Q: What does DFT-HSE06 give for Mn in an interstitial position (Mnᵢ) in α-Si₃N₄ (P31c, #159) (remark: a lower state may be missing; this method missed its lab check on levels)?
A: The emission linewidth at 300 K for hole capture by the +1 charge state is 0.59 eV.

Task: estimate the DD-RSH-CAM result for a substitutional Ba impurity at the In site (Ba_In) in ZnInGaO₄ (R3m, #160) (remark: a lower state may be missing; this method missed its lab check on levels).
Answer: spectral width of the emission at T = 300 K (e⁻ capture, initial q = 0) 0.62 eV

Task: estimate the DD-RSH-CAM result for interstitial Ti in wurtzite CdSe (P63mc) (remark: a lower state may be missing; this method missed its lab check on levels).
Answer: spectral width of the emission at T = 300 K (e⁻ capture, initial q = +3) 0.34 eV

Task: estimate the DFT-HSE06 result for a substitutional Pb impurity at the Al site (Pb_Al) in CuAu-ordered GaAlAs₂ (alloy with ordered site occupancies) (remark: this method missed its lab check on levels).
Answer: emission linewidth at 300 K for hole capture by the 0 charge state 0.26 eV

Task: estimate the DD-RSH-CAM result for W on Hf's site in HfZrO4 (Cmmm).
Answer: emission linewidth at 300 K for hole capture by the +1 charge state 0.79 eV

Task: estimate the DFT-HSE06 result for Cr on C's site in 3C-SiC (F-43m) (remark: this method missed its lab check on levels).
Answer: spectral width of the emission at T = 300 K (e⁻ capture, initial q = +2) 0.40 eV

Task: estimate the DFT-HSE06 result for Ru in an interstitial position (Ruᵢ) in rhombohedral YOF (R3̄m, #166) (remark: a lower state may be missing; this method missed its lab check on levels).
Answer: emission linewidth at 300 K for hole capture by the +1 charge state 0.78 eV

Task: estimate the DFT-HSE06 result for W in an interstitial position (Wᵢ) in zircon-type HfSiO₄ (remark: a lower state may be missing; this method missed its lab check on levels).
Answer: spectral width of the emission at T = 300 K (e⁻ capture, initial q = +3) 0.67 eV